[HSE06 ΔSCF on r2SCAN+rVV10 geometries] amorphous InGaZnO4 surface with OH at an areal density of 6.9 nm⁻², surface Ga atom (bonded to 3 O, and to Cl of the adsorbate; 1.2 Å below the adsorbate-free surface's top heavy atom) beside reacted SiHCl3 (split into Cl2HSi (on O) and Cl (on Ga)), at a coverage of 0.86/nm² (remark: its lab check passed, but had no case like this; one small patch, and a learned potential made the glass; the surface is metastable, as it has a lower form; other products may be lower): EB(Ga 2p3/2) − EB(substrate Ga 2p3/2) = 0.78 eV